| crystal | system | functional | remark | reacting Si-H distance at the transition state [Å] | reacting Si-W distance at the transition state [Å] | reacting H-W distance at the transition state [Å] |
|---|---|---|---|---|---|---|
| bare W(110) | reaction SiH3(NSi2H6) → SiH2(NSi2H6)* + H* at a full inhibitor layer of butanethiol (bound by BuSH → C4H9S* + ½ H2; 6.1 per nm²), less one molecule per cell,, 1.48 nm² cell | r²SCAN+rVV10 | other bonds change too; the reference layer relaxed to a lower form | 1.91 | 2.55 | 2.45 |